{"compound": "YPdAg (011)", "space_group": "Cmcm", "system": "slab: large", "method": "r2SCAN meta-GGA", "DFT-r2SCAN adsorption energy of atomic hydrogen [eV]": -0.612}
{"compound": "Hf₂Zr₂Al₃ (10-12)", "space_group": "P6/mmm", "system": "slab: large", "method": "r2SCAN meta-GGA", "DFT-r2SCAN adsorption energy of atomic hydrogen [eV]": -1.276}
{"compound": "LiTiO₂ (001)", "space_group": "I4₁/amd", "method": "r2SCAN meta-GGA", "DFT-r2SCAN adsorption energy of atomic hydrogen [eV]": -0.17}
{"compound": "Hf₄C₃O (201)", "space_group": "Cmmm", "method": "r2SCAN meta-GGA", "DFT-r2SCAN adsorption energy of atomic hydrogen [eV]": -0.22, "DFT-r2SCAN adsorption energy of atomic nitrogen [eV]": -0.35, "r²SCAN adsorption energy difference ΔE_H* − ΔE_N* [eV]": 0.13}